First-principles data

According to HSE06, Mo on Hf's site in monoclinic HfO2 (P21/c) (charge -2, spin 1, about C1 symmetry, nucleus: Hf with 7 O at 2.03 to 2.25 Å, 3.16 Å from the atom with the most spin) (remark: hardly checked against measurements for such a metal; this charge is never the stable one; the isotropic part lacks core polarization) has an isotropic ¹⁷⁷Hf hyperfine coupling a of 11.4 MHz and an axial ¹⁷⁷Hf hyperfine coupling b (A∥ = a + 2b) of 0.25 MHz.
At the PBEsol on HSE06 geometries level, a vacancy of O in HfZrO4 (Pc) (polar orthorhombic phase, Hf and Zr in alternate (001) planes, charge +1, spin 1/2, on the O site with 1 Hf and 2 Zr at a mean 2.11 Å, about C1 symmetry, nucleus: Hf with 7 O at 2.04 to 2.27 Å, 6.48 Å from the atom with the most spin) (remark: the isotropic part lacks core polarization) shows an isotropic ¹⁷⁷Hf hyperfine coupling a of 17.6 MHz and an axial ¹⁷⁷Hf hyperfine coupling b (A∥ = a + 2b) of 0.51 MHz.
At the PBEsol on HSE06 geometries level, a Si-site vacancy in zircon-type hafnium silicate (charge -3, spin 1/2, about Cs symmetry, nucleus: Hf with 8 O at 2.05 to 2.26 Å, 2.05 Å from the atom with the most spin) (remark: this charge is never the stable one; the isotropic part lacks core polarization) shows an isotropic ¹⁷⁷Hf hyperfine coupling a of -7.21 MHz and an axial ¹⁷⁷Hf hyperfine coupling b (A∥ = a + 2b) of 2.47 MHz.